DFT results

When the (100) surface of InGaTe5 (I-4) (against: TiO2) is calculated with r²SCAN+rVV10, the E$_{vac}$ − E$_{VBM}$ (semilocal DFT) is 5.76 eV and the electron affinity (semilocal DFT) is 4.55 eV.

We ran DFT (r2SCAN) on O4 Pd1 S1 (C2/c) and found that its E$_{form}$ is -1.1 eV per atom.

We ran DFT (r2SCAN) on Al5 Bi1 Mn4 (P4/nmm) and found that its largest local moment is 3.18 μB, its μ_0M_s is 0.00 T, its unsigned degree of spin polarisation at E$_F$ is 0.0 % and its ferromagnetic stabilization energy relative to the lowest competing magnetic order is -34.8 meV per magnetic atom.

When half-Heusler HfNiPb is calculated with r²SCAN+rVV10, the E$_{form}$ is -0.4 eV per atom.

When a neutral V$_{\mathrm{N}}$ center in Ca2 Cu1 N2 (I4/mmm) is calculated with DFT (r2SCAN), the vacancy-induced Δμ$_{tot}$ is -0.72 μB.

We ran DFT (r2SCAN) on Mg1 Mo1 O3 (P$\bar{1}$) and found that its modulus of rigidity is 91 GPa and its modulus of elasticity is 235 GPa.

We ran DFT (r2SCAN) on Gd1 Li1 O2 (R$\bar{3}$m) and found that its net magnetic moment μ is 0.0 μ_B/atom.

We ran r²SCAN+rVV10 on the (211) face of Si1 Tc2 W1 (Fm$\bar{3}$m) and found that its work function is 4.5 eV.

We ran Quantum ESPRESSO (PBE, equivalent core) on HS–Si–Si(O)(O)–CH3 dimers at −0.5% strain and found that its Si 2p binding energy shift of the left atom is 0.63 eV.

When K2 O10 Sr2 Ta3 (I4/mmm) is calculated with DFT (r2SCAN), the density is 6.93 g/cc, the energy relative to competing phases is 28 meV atom⁻¹, the E$_{coh}$ is 6.42 eV per atom and the density of states at the Fermi energy is 0.22 per eV per atom.

We ran DFT (PBE) on Ac1 B2 Ir2 (P6$_2$22) and found that its net magnetic moment μ is 0.0 μ_B/atom.

We ran DFT (r2SCAN) on N5 Ti4 (I4/m) and found that its volume is 10 Å³/atom.

We ran RPBE on the (110) face of Mn4 Ni5 Sb4 (P$\bar{4}$3m) and found that its RPBE ΔE$_{ads}$(*C) is 1.96 eV, its RPBE ΔE$_{ads}$(*O) is -0.23 eV and its RPBE adsorption energy difference E$_{ads}$(C) − E$_{ads}$(O) is 2.19 eV.

We ran r²SCAN+rVV10 on Bi1 Ca2 F1 (P2$_1$/c) and found that its density is 4.88 g/cc, its energy relative to competing phases is 101 meV atom⁻¹ and its E$_{coh}$ is 4.15 eV per atom.

When the (110) surface of Heusler Rh2MnGe (Fm-3m) is calculated with PET-MAD (on structures that it relaxed, not DFT), the CH$_4$ dissociation barrier starting from the gas-phase molecule, with energies and relaxed structures from a machine-learned interatomic potential is 0.08 eV and the ΔE‡(CH$_4$* dissociation, MLIP//MLIP) is 0.37 eV.

We ran HSE (25% exact exchange in Si, 33% in Ge) defect energies with mass action on Ge, doped with 10^20.5 cm⁻³ Ga, grown at 800 °C and found that its log₁₀ of the hole density in cm⁻³ is 20.50.

We ran our DFT code (PBE) on the Fe Σ5(310) STGB with Be–Mo co-segregation and found that its energy change on solute segregation is -0.523 eV per solute, its embrittling potency is -0.436 eV per solute and its grain boundary expansion is 1.01 Å.

When a H$_{\mathrm{i}}$ center in Rh3 Sn5 Tb2 (Ibam) is calculated with DFT (PBEsol) (remark: 4f moments left out), the E$_b$ of one added H atom is 0.16 eV, the relaxation volume of one H interstitial is 3.3 Å³ and the total magnetic moment of the cell with one extra H atom relative to the pristine cell is 0.00 μB.

We ran DFT (PBE) on K1 P2 Ru2 (I4/mmm) and found that its net magnetic moment μ is 0.0 μ_B/atom.

We ran a learned potential, on a structure that the potential relaxed and DFT didn't on Re2 Si2 Ta1 (I4/mmm) and found that its MLIP-relaxed volume (no DFT relaxation) is 14.15 Å³/atom, its MLFF formation energy E$_{form}$ of the MLFF-optimised structure without DFT re-optimisation is -0.402 eV per atom and its ML-potential decomposition energy (negative if stable, structure relaxed by the potential and not by DFT) is 30 meV atom⁻¹.

We ran r²SCAN+rVV10 on Al1 Cu1 Se4 Sn1 (I$\bar{4}$) and found that its net magnetic moment μ is 0.0 μ_B/atom.

We ran DFT (PBE) on hcp Ru (P63/mmc) and found that its E$_{form}$ is 0.0 eV per atom.

We ran r²SCAN+rVV10 on Mg3 N1 P1 (Pnma) and found that its net magnetic moment μ is 0.0 μ_B/atom.

We ran r²SCAN+rVV10 on ThSiTe (P4/nmm) and found that its volume is 27 Å³/atom.

We ran DFT (r2SCAN) on the (101) face of L10 CuAu (P4/mmm) and found that its surface formation energy is 1.1 J m-2.

We ran DFT (PBE) on the (100) face of Li1 S1 (Fm$\bar{3}$m) and found that its work function is 5.9 eV.

When Ac1 Ge1 Rh1 (P4/nmm) is calculated with DFT (r2SCAN), the E$_{form}$ is -0.8 eV per atom.

When Mg1 O9 Sr3 V2 (P$\bar{3}$m1) (compare: mixture) is calculated with LDA against the same mixture, the LDA energy relative to the mixture of competing phases is 43 meV atom⁻¹.

When Ac1 La3 (Pm$\bar{3}$m) is calculated with DFT (PBE), the volume is 39 Å³/atom.

When Ba2TeSe (R-3m) is calculated with hybrid DFT (HSE06), the calculated smallest direct gap is 2.75 eV.

When MgZn2CdSe4 on Ga3InAs4 at +0.826% strain, cation first is calculated with our DFT code (LDA) (remark: positive if it keeps its carrier in the second material), the valence band offset (VBO) is 1.23 eV and the conduction band edge offset is 0.0448 eV.

When Ag on Ag(100) at +2% strain, at 260 K and 0.05 ML/s is calculated with PBE barriers and bonds in kinetic Monte Carlo, the log₁₀ of the surface density of islands in 1/cm² is 12.81 and the fraction of the seed layer still exposed at 1 ML is 6.02 %.